Within DFT (r2SCAN), AlZn$_6$Sr$_{12}$ [Im$\bar{3}$, No. 204] is found to have an average QTAIM atomic volume of Sr of 27.7 Å³, an average QTAIM atomic volume of Zn of 44.7 Å³ and an average QTAIM atomic volume of Al of 77.3 Å³.
Within DFT (r2SCAN), Ni$_2$Hf$_4$SbAs [Pm, No. 6] is found to have a Drude plasma frequency of 2.89 eV, a v$_F$,rms of 2.96 ×10⁵ m/s, a bulk resistivity × electron mean free path of 19.6 ×10⁻¹⁶ Ω m², an ω$_p$,min of 1.79 eV, a maximum plasma energy ħω_p of 4.04 eV and a resistivity scaling figure of merit ρλ for the best axis of 11.1 ×10⁻¹⁶ Ω m².
Within DFT (r2SCAN), Ti4InC2Se [P-6m2] is found to have a ΔE$_f$ of -1.00 eV per atom.
GaCr$_6$Si [Pm$\bar{3}$, No. 200] was studied in DFT (r2SCAN), where its reflectivity for light of wavelength 450 nm equals 56 %, its reflectivity for light of wavelength 550 nm equals 55 %, its reflectivity for light of wavelength 633 nm equals 57 % and its reflectivity for light of wavelength 650 nm equals 57 %.
NiAg$_3$Br$_8$ [C2/m, No. 12] was studied in hybrid DFT (HSE06), where its calculated energy band gap equals 0.32 eV.
Within DFT (r2SCAN), CuBaF$_5$ [C2/m, No. 12] is found to have a cell volume per atom of 13.6 Å3/atom.
Rb3AsO3 [P213] was studied in DFT (r2SCAN), where its magnitude of C$_Q$(O) equals 5.87 MHz and its highest-frequency O NQR line equals 1.76 MHz.
Within DFT (r2SCAN), Ga$_6$Ir$_4$La [P$\bar{6}$m2, No. 187] is found to have a 400–700 nm absorption cross section per volume of a sphere in water in the small-particle limit of 17 μm²/μm³ and a 700–1350 nm absorption cross section per volume of a sphere in water in the small-particle limit of 4.6 μm²/μm³.
ZnPd$_2$Hf [Fm$\bar{3}$m, No. 225] was studied in DFT (r2SCAN), where its average QTAIM atomic volume of Hf equals 12.8 Å³, its average QTAIM atomic volume of Pd equals 19.1 Å³ and its average QTAIM atomic volume of Zn equals 13.0 Å³.
Within DFT (r2SCAN), Li$_7$CmO$_6$ [P1, No. 1] is found to have a ΔE$_f$ of -2.10 eV per atom.
ZnSr$_2$N$_2$ [I4/mmm, No. 139] was studied in DFT (r2SCAN), where its conduction-band effective mass equals 0.41 mₑ.
Within r²SCAN+U, CrGaInF$_6$ [C2, No. 5] is found to have a hole effective mass at 11° from [10$\bar{1}$] of 18 mₑ and an effective mass of holes in the b direction of 24 mₑ.
CdCu$_2$Cs$_3$Cl$_9$ [C2/m, No. 12] was studied in r²SCAN+U+rVV10, where its convex hull distance ΔE$_{hull}$ equals 41 meV atom⁻¹ and its mass per unit volume equals 4.07 g/cc.
Within DFT (r2SCAN), RbRuHF$_6$ [P1, No. 1] is found to have a density of states effective mass for electrons of 34 mₑ, a conduction-band effective DOS at room temperature of 4.9e+21 cm⁻³, a gap to the next-higher conduction band in the same spin channel of 0.34 eV, a valence-band hole effective mass of 46 mₑ, a DOS effective mass m*$_{DOS}$ (holes) of 22 mₑ and an effective density of states at the valence band edge at room temperature of 2.6e+21 cm⁻³.
ZnPdZr [P6$_3$/mmc, No. 194] was studied in DFT (r2SCAN), where its calculated energy band gap equals 0.00 eV.
Within DFT (r2SCAN), AlMg$_{11}$Ba [C2/m, No. 12] is found to have a real part ε$_1$ of the complex permittivity for 633 nm light of -25 and an Im(ε) at 633 nm of 18.